- gaseous Hf(OMe)4(NCMe), name: (acetonitrile)tetramethoxohafnium: ωB97M-V without VV10//ωB97X-D3(BJ) (remark: not checked against measurements) mean static electronic polarizability 21.2 Å³
- the reaction HMe-amd* → Me-amd* + H* on Rh(111), HMe-amd: N,N'-dimethylacetamidine, Me-amd: N,N'-dimethylacetamidinate: optB88-vdW//rev-vdW-DF2 (remark: not checked against measurements) reaction energy (each species adsorbed separately) -0.07 eV